Calculated properties

| compound | symmetry | case | functional | remark | result |
|---|---|---|---|---|---|
| wurtzite beryllium oxide | No. 186 | beryllium-site tantalum (TaBe) | r²SCAN | the spin is unsure | local moment on the Ta atom (charge -2, in its PAW sphere) 0.51 μB |
| o-hafnia | No. 29 | carbon–vacancy defect pair (CO–VO), charge +3, at a 3-fold site of O and a 4-fold site of O, C1 symmetry, local vibrational mode: the only one, mainly a stretch of O-C | r²SCAN | - | share of the mode's kinetic energy (on the defect's C) 0.68; share of the mode's kinetic energy (on an O 1.41 Å from the defect's C) 0.30 |
| CH3NC(CH3)NCH2* → CH3NC(CH3)N* + CH2* step on the ScSi(010) slab with Sc and Si in its terminating layer (bulk axis order c < a < b) | - | - | r2SCAN+rVV10//rev-vdW-DF2 | the same calculation in rev-vdW-DF2 missed its lab check | activation barrier from the adsorbed reactant 1.41 eV; energy of the transition state relative to the gas-phase reactant -2.11 eV |
| amorphous In-Ga oxide (In:Ga = 1:1) | - | O atom (bonded to 1 In and 3 Ga; to 1 In and 2 Ga without the defect; 3.08 Å from the defect) at interstitial H (charge -1; as a hydroxyl; nearest metals Ga at 2.4 Å, In at 2.5 Å, In at 2.6 Å, Ga at 3.1 Å and In at 3.2 Å) | HSE06 on r2SCAN geometries | such values missed their lab check; a learned potential made the glass; metals trap two of the electrons, and in HSE06 such forms are almost never as stable as charge +1; includes a lasting rearrangement of the glass | quadrupole coupling C_Q of ¹⁷O 1.68 MHz |